Computed values

Within PET-OMat-S (machine-learned potential), Zn₂Ba₂O₂SeTe in No. 156 is found to have an elastic stiffness constant C44 of 18.89 GPa, a Poisson's ratio (Voigt–Reuss–Hill average) of 0.298, a polycrystalline P-wave velocity of 3.671 km/s, a polycrystalline transverse sound velocity of 1.970 km/s and a θD from the mean sound velocity of 222.8 K.

SrGeS₂ in No. 166 was studied in PET-OMat-S (machine-learned potential), where its elastic stiffness constant C44 equals 46.25 GPa, its Poisson's ratio (Voigt–Reuss–Hill average) equals 0.244, its polycrystalline P-wave velocity equals 5.095 km/s, its polycrystalline transverse sound velocity equals 2.964 km/s and its θD from the mean sound velocity equals 338.3 K.

GaTi₄SiC₂ in No. 187 was studied in PET-OMat-S (machine-learned potential), where its elastic stiffness constant C44 equals 113.2 GPa, its Poisson's ratio (Voigt–Reuss–Hill average) equals 0.206, its polycrystalline P-wave velocity equals 7.654 km/s, its polycrystalline transverse sound velocity equals 4.659 km/s and its θD from the mean sound velocity equals 645.2 K.

Within PET-OMat-S (machine-learned potential), ZnCuTi in No. 99 is found to have an elastic stiffness constant C44 of 72.73 GPa and a Poisson's ratio (Voigt–Reuss–Hill average) of 0.361.